non-crystalline Al0.52Si0.35Ta0.13O1.805 | r2SCAN+rVV10 (remark: a learned potential made the glass) | density d: 3.51 g/cc